DFT results

At the PBE+U level, Nb2 Ni1 O8 Sn1 in No. 12 (under biaxial strain of +0.5% in the (001) plane) shows a net magnetic moment μ of 0.17 μ_B/atom.
According to LDA, ordered MnHg0.5Cd0.5 in No. 225 (ε_[111] = -1.2%, uniaxial) has a density of states N(E) averaged over approximately EF ± 0.2 eV of 0.545 states/eV per atom, an average band velocity magnitude at EF of 4.472 10⁵ m/s and a maximum atom-resolved spin moment of 4.085 μ_B.
According to PBE, Bi1 Pb1 in No. 12 (ε_biax = +1.6% in the (001) plane, all other strains zero) has a calculated VBM–CBM gap of 0.00 eV.
According to rev-vdW-DF2, Hf2ZrC3 in Cmmm (remark: doubtful: it includes the strain energy of another functional's geometry) has an energy per atom referenced to the I4/mmm atomic arrangement of 0.498 meV atom⁻¹.
According to PBEsol, MoCoNi in P3m1 (remark: doubtful) has a net magnetic moment μ of 0.33 μ_B/atom.
According to PBE+D3(BJ), 2H-WSSe in No. 186 (applied [1-100]–[11-20] shear of +4.5%) has a strain energy of 10.70 meV atom⁻¹ and a shear stress τ of 4.091 GPa.
At the PBEsol level, F2 Nb1 S1 in No. 123 (ε_biax = -4.5% in the (001) plane, all other strains zero) (remark: without LO-TO splitting) shows a highest-frequency Γ mode without LO–TO splitting of 724 cm⁻¹.
At the WC level, Ge in No. 206 shows a density of states N(E) averaged over approximately EF ± 0.2 eV of 0.200 states/eV per atom.
At the PBEsol level, La2ScAlO6 in I4/m (+1.6% biaxial strain in the (001) plane) shows a calculated VBM–CBM gap of 3.62 eV.
At the PBEsol level, HfNbCN in R3m shows an atomic volume of 11.3 A^3/atom.
At the r2SCAN level, ordered In0.25Al0.75N in No. 156 shows an electron effective mass of 0.28 mₑ.
According to LDA, Pb2CdI6 in P3m1 has a calculated VBM–CBM gap of 1.69 eV.